Relaxed structures from a DFT study of an ordered monolayer of the phosphonic acid C10H6F17O3P (R-PO(OH)2 → RPO3H* + H*, R = 1H,1H,2H,2H-perfluorodecyl, H* on a surface anion) on bare monoclinic HfO2(-111)

They can include metastable forms, forms that only their symmetry keeps from distorting, and reference structures, such as a clean host or a free molecule. Many lattices were held, and may come from another functional. Learned potentials proposed many of the starting structures, and made any amorphous part.

A slab (30 C, 51 F, 18 H, 24 Hf, 57 O and 3 P atoms), relaxed in rev-vdW-DF2 with the first 24 atoms held:
183
Lattice="-11.8704 0 0 -0.6602 -7.3552 0 0 0 42" pbc="T T F"
O -4.606 -4.181 1
O -10.211 -0.504 1
O -1.94 -6.94 1.448
O -7.545 -3.262 1.448
O -8.146 -6.856 1.553
O -1.881 -3.178 1.553
O -4.367 -6.727 1.949
Hf -3.089 -5.049 1.904
O -9.972 -3.049 1.949
Hf -8.694 -1.371 1.904
O -10.76 -5.368 2.136
O -4.494 -1.69 2.136
Hf -8.74 -4.799 2.16
Hf -2.475 -1.122 2.16
Hf -6.28 -7.26 2.445
Hf -11.952 -7.039 2.425
Hf -11.885 -3.583 2.445
Hf -5.687 -3.361 2.425
O -6.705 -5.257 2.943
O -0.44 -1.579 2.943
O -1.231 -5.147 3.154
O -6.836 -1.469 3.154
O -4.018 -4.295 3.492
O -9.623 -0.617 3.492
O -8.816 -4.457 4.121
O -2.536 -0.818 4.138
O -5.89 -7.207 4.498
O -11.508 -3.494 4.516
O -12.297 -7.092 4.732
O -6.035 -3.409 4.748
Hf -7.047 -5.334 5.034
Hf -0.778 -1.643 5.065
O -8.319 -6.931 5.209
Hf -0.949 -5.109 5.289
O -2.035 -3.267 5.307
Hf -6.557 -1.417 5.294
O -2.889 -5.705 5.475
Hf -3.998 -3.904 5.482
Hf -9.599 -0.167 5.488
O -8.494 -1.988 5.554
Hf -9.759 -3.566 5.748
Hf -4.134 -7.263 5.754
O -4.45 -1.884 6.032
O -10.792 -5.522 6.051
O -5.309 -5.469 6.244
O -10.883 -1.725 6.327
O -8.062 -4.458 6.573
O -1.734 -0.736 6.635
O -6.487 -0.985 7.325
O -1.019 -4.872 7.385
O -3.678 -3.965 7.652
O -9.257 -0.014 7.681
O -10.142 -3.721 7.85
O -4.452 -7.323 7.884
Hf -4.831 -2.029 8.071
Hf -11.159 -5.648 8.184
Hf -5.025 -5.424 8.445
O -6.053 -3.606 8.362
O -6.988 -5.992 8.508
Hf -10.472 -1.688 8.488
Hf -8.049 -4.1 8.564
O -0.617 -2.301 8.596
O -12.287 -7.289 8.703
Hf -1.751 -0.538 8.692
O -8.396 -2.153 8.843
Hf -1.925 -3.796 8.957
Hf -7.535 -0.2 9.022
O -3.086 -2.055 9.069
O -2.924 -5.776 9.42
O -9.38 -5.556 9.452
O -12.065 -4.74 9.856
O -5.876 -1.389 9.869
H -6.278 -2.203 10.254
H -3.016 -5.894 10.393
H -9.358 -5.655 10.427
H -11.587 -4.049 10.378
O -9.272 -0.45 10.405
O -5.297 -5.507 10.52
O -10.632 -2.486 10.555
O -7.401 -4.09 10.73
O -1.766 -0.771 10.881
H -4.635 -1.385 10.958
O -7.584 -6.599 11.12
O -2.186 -3.323 11.076
P -6.664 -5.386 11.263
P -9.757 -1.531 11.394
H -8.113 -3.005 11.592
P -2.504 -1.915 11.629
H -11.111 -6.115 11.698
O -4.056 -1.619 11.748
O -8.603 -2.285 12.14
H -11.74 -0.759 12.356
C -10.97 -6.539 12.706
C -10.69 -0.67 12.67
H -5.546 -4.154 12.9
H -9.921 -6.388 13.005
C -6.182 -5.055 12.975
F -1.306 -5.811 13.202
H -5.528 -5.881 13.3
F -11.505 -4.344 13.336
C -2.036 -1.818 13.385
H -8.211 -4.372 13.485
H -1.55 -0.836 13.476
C -11.857 -5.67 13.571
H -1.276 -2.585 13.589
H -10.552 -1.184 13.634
C -7.334 -4.833 13.967
H -4.136 -1.544 13.951
H -7.655 -5.785 14.418
C -3.194 -1.882 14.403
F -6.536 -2.666 14.55
H -3.353 -2.899 14.788
F -3.274 -7.041 15.092
C -11.738 -5.923 15.105
C -6.908 -3.888 15.084
F -12.258 -7.16 15.369
F -10.402 -5.957 15.406
F -9.127 -3.157 15.412
F -1.844 -4.686 15.576
C -2.895 -0.959 15.568
F -5.808 -4.386 15.749
F -11.763 -3.677 15.888
F -5.113 -0.229 15.859
C -0.563 -4.858 16.024
C -8.052 -3.642 16.119
F -1.783 -1.389 16.262
F -8.379 -4.862 16.643
C -4.082 -0.803 16.565
F -7.359 -1.465 16.814
F -4.464 -2.054 16.963
C -7.765 -2.669 17.315
F -4.039 -6.059 17.415
C -0.604 -5.231 17.55
F -9.951 -1.746 17.504
F -1.34 -6.365 17.701
C -4.458 -7.287 17.838
F -11.198 -5.491 17.954
F -2.474 -3.812 17.999
F -6.685 -6.484 18.081
F -6.763 -3.219 18.056
C -9.007 -2.398 18.246
F -0.446 -2.98 18.353
C -1.221 -4.097 18.459
F -2.806 -0.535 18.558
F -9.501 -3.6 18.657
C -5.684 -7.076 18.794
F -8.285 -0.301 19.115
F -5.434 -0.948 19.229
C -8.711 -1.532 19.525
F -4.914 -4.977 19.616
F -10.943 -0.721 19.759
C -1.326 -4.47 19.977
C -5.384 -6.181 20.052
F -2.098 -5.588 20.103
F -7.582 -5.264 20.247
F -7.728 -2.143 20.246
F -11.941 -4.75 20.434
F -3.226 -3.093 20.484
C -9.948 -1.327 20.473
F -4.429 -6.802 20.806
F -1.225 -2.202 20.772
C -1.95 -3.35 20.887
F -10.372 -2.552 20.899
C -6.622 -5.906 20.977
F -7.107 -7.107 21.408
F -9.978 -6.556 21.362
C -9.67 -0.461 21.749
F -5.799 -3.834 21.857
F -0.767 -7.194 22.115
C -6.319 -5.035 22.245
C -2.005 -3.714 22.409
F -8.533 -4.092 22.473
F -8.652 -1.019 22.465
F -2.773 -4.805 22.618
C -10.879 -0.322 22.736
F -0.771 -3.948 22.904
F -5.412 -5.685 23.029
F -2.548 -2.668 23.073
C -7.558 -4.729 23.154
F -11.182 -1.51 23.301
F -11.182 -6.813 23.714
F -8.061 -5.866 23.681
F -7.147 -3.929 24.165
